H-transfer step from adsorbed CH₃CH₂CH₂CH to the Mo(110) surface, CH₃CH₂CH₂CH* → CH₃CH₂CH₂C* + H*
functional: optB88-vdW//rev-vdW-DF2
remark: not checked against measurements
reaction energy (each species adsorbed separately): -0.69 eV

monoclinic HfO₂, Ni dopant on a Hf site, charge -2, spin 1, about C1 symmetry, nucleus: O with 2 Hf at 1.99 to 2.01 Å and 1 Ni at 2.05 Å, 2.05 Å from the atom with the most spin
functional: hybrid DFT (HSE06)
isotropic ¹⁷O hyperfine coupling a: -19.8 MHz
axial ¹⁷O hyperfine coupling b (A∥ = a + 2b): -5.51 MHz
net spin on the atom (in its Voronoi cell): 0.053 electrons
net s spin on the atom (in its PAW sphere): 0.005 electrons
net p spin on the atom (in its PAW sphere): 0.045 electrons

Zn and Ge co-doped wurtzite AlN (12.5% and 12.5% of cation sites, respectively), 0 GPa, Al₃₆Zn₆Ge₆N₄₈ quasirandom supercell, single configuration
functional: DFT (r2SCAN)
remark: not checked against measurements
lattice constant a: 3.128 Å
lattice constant c: 5.045 Å

gas-phase reaction [Ga(OtBu)3]2 → 2 Ga(OtBu)3
functional: r2SCAN-D4//PBE0-D3(BJ)
remark: not checked against measurements
dissociation enthalpy at 298 K: 193.8 kJ/mol

gaseous WCl5(SMe2), name: pentachloro(dimethyl sulfide)tungsten
functional: binary-encounter-Bethe (BEB) theory on Hartree-Fock orbitals with an ωB97M-V threshold
remark: not checked against measurements; its ionization threshold is unsure; Hartree-Fock's electronic state may differ from DFT's
peak total electron-impact ionization cross section: 27.8 Å²
electron energy at the peak of the ionization cross section: 72 eV

α-cristobalite SiO2(101) with 4.9 Cl per nm², etch step (*O)3SiCl + HF(g) + NH3(g) → (*O)3SiF + HCl(g) + NH3(g) (HF replacing Cl, with NH3 as the proton's relay), 1.63 nm² cell
functional: RPBE//r2SCAN+rVV10
remark: not checked against measurements
co-adsorption energy of both molecules before reaction (negative if bound): -0.25 eV
reaction energy (from the separated reactants to the separated products): -0.59 eV

HfO2 on In-terminated InAs(001), In atom (bonded to 4 As at 2.64 to 2.66 Å; 6.6 Å into the InAs from the interface) in a stack
functional: HSE06 ΔSCF
remark: atoms' shifts narrowly missed their lab check; one small model of the interface
core-level In 3d binding-energy shift (relative to the mean line inside the InAs): 0.02 eV

a C dangling bond (backed by three Si) near the interface of SiO2 on the polar faces of 4H-SiC (model 4), 0.9 Å into the 4H-SiC from interface 2, the C face, (000-1), of 4H-SiC against SiO2
functional: HISS
remark: one site in one model; one charge is only metastable; the same calculation in HSE06 failed its lab check
transition level above valence band of 4H-SiC (+1/0): -0.31 eV

splitting of chemisorbed AlH₃F into adsorbed AlH₂F and a hydrogen adatom on Al-terminated Al₃Ti(110)
functional: optB88-vdW//rev-vdW-DF2
remark: the same calculation in rev-vdW-DF2 missed its lab check
activation barrier from the adsorbed reactant: 0.04 eV

the gas-phase dissociative electron attachment e⁻ + OCH2CF3 → CF3CH2 + O⁻, parent molecule: 2,2,2-trifluoroethoxyl radical
functional: r2SCAN-D4//ωB97X-D3(BJ)
remark: not checked against measurements
thermochemical threshold energy at 0 K: 2.42 eV

Ni3Ti-type HfPt₃, geometry optimized at the r²SCAN level
functional: r2SCAN + spin-orbit coupling + Boltzmann transport with a constant mean free path
remark: the same calculation in r2SCAN missed its lab check; a component's sign depends on the scattering that is assumed
ordinary weak-field Hall coefficient at 295 K (negative if electron-like) (field along a): -16.5 ×10⁻¹⁰ m³/C
ordinary weak-field Hall coefficient at 295 K (negative if electron-like) (field along c): 69.0 ×10⁻¹⁰ m³/C
ordinary weak-field Hall coefficient at 295 K (negative if electron-like) (averaged over directions): 12.0 ×10⁻¹⁰ m³/C

one added water molecule (whole or as two hydroxyls) in amorphous Ga-Zn oxide (Ga:Zn = 1:5), at a site beside a void where it rests at charge 0 as two hydroxyls, with O bonded to Zn at 1.95 Å, Zn at 1.96 Å, and O bonded to Zn at 2.02 Å, Ga at 2.05 Å, Zn at 2.06 Å
functional: DFT (r2SCAN)
remark: a learned potential made the glass; not checked against measurements, and a related check on crystals missed; one site in one model
energy as two hydroxyls less that as the whole molecule: -1.12 eV